When ordered Si₀.₂₅Ge₀.₇₅C in #215 (uniaxially strained by +1% along [001]) is calculated with GGA-PBEsol, the V/N is 11.5 Å³ per atom.

We ran GGA-PBEsol on Gd2SeO in R-3m and found that its formation energy from the elements is -2.36 eV atom⁻¹.